| crystal | space group | functional | result |
|---|---|---|---|
| GaMg$_{5}$Rh$_{6}$ | Immm | r²SCAN | spectral reflectance R(λ) at 450 nm 50 %; spectral reflectance R(λ) at 550 nm 52 %; spectral reflectance R(λ) at 633 nm 55 %; spectral reflectance R(λ) at 650 nm 55 % |
| BiRbSe$_{2}$ | R$\bar{3}$m | r²SCAN+rVV10 shifted to the HSE06 gap | ordinary refractive index at 589 nm 3.67; refractive index along the c axis at 589 nm 3.10 |
| CaIrSn3 | I4mm | r²SCAN | plasma frequency ω$_{p}$ 3.75 eV; root-mean-square Fermi velocity 6.34 ×10⁵ m/s; figure of merit ρ$_{0λ}$ 22.9 ×10⁻¹⁶ Ω m²; minimum plasma frequency 3.31 eV; maximum plasma frequency 4.52 eV; ρλ along the most favorable axis 16.3 ×10⁻¹⁶ Ω m² |
| BaY5Ag6 | Cmmm | r²SCAN | plasma frequency ω$_{p}$ 3.76 eV; root-mean-square Fermi velocity 4.67 ×10⁵ m/s; figure of merit ρ$_{0λ}$ 17.2 ×10⁻¹⁶ Ω m²; minimum plasma frequency 3.61 eV; maximum plasma frequency 4.01 eV; ρλ along the most favorable axis 15.3 ×10⁻¹⁶ Ω m² |